First-principles data

At the rev-vdW-DF2 level, NH3* + O* → NH2* + OH* on the N-terminated ε-TaN(10-11) surface shows a N-H distance in the transition state (breaking bond) of 1.47 Å, a H-O distance in the transition state (forming bond) of 1.16 Å, a magnitude of the transition state's imaginary frequency (rigid slab) of 967 cm-1, a net Bader charge on the adsorbate in the transition state of -1.19 e and a zero-point correction to the forward barrier of -0.16 eV.

At the rev-vdW-DF2 level, the reaction Ti(NH2)F4* → Ti(NH)F4* + H* on N/Ti-terminated TiN(100) shows a N-H distance in the transition state (breaking bond) of 1.41 Å, a magnitude of the transition state's imaginary frequency (rigid slab) of 1356 cm-1, a net Bader charge on the adsorbate in the transition state of -1.05 e and a zero-point correction to the forward barrier of -0.16 eV.

According to rev-vdW-DF2, the reaction NH2NH* → NHNH* + H* on Mo/N-terminated β-Mo2N(001) has a N-H distance in the transition state (breaking bond) of 1.38 Å, a magnitude of the transition state's imaginary frequency (rigid slab) of 1229 cm-1, a net Bader charge on the adsorbate in the transition state of -0.73 e and a zero-point correction to the forward barrier of -0.18 eV.

According to rev-vdW-DF2, NH3(ads) → NH2(ads) + H(ads) on Mo(110) at a NH precoverage of 7.1 nm⁻² (1.12 nm² of surface per periodic cell) (remark: the layer has a lower arrangement that the search missed; counts from the reactant's rearranged layer; the search may have missed a lower arrangement of the layer) has a N-H distance in the transition state (breaking bond) of 1.33 Å, a magnitude of the transition state's imaginary frequency (rigid slab) of 1270 cm-1, a net Bader charge on the adsorbate in the transition state of -0.35 e and a zero-point correction to the forward barrier of -0.18 eV.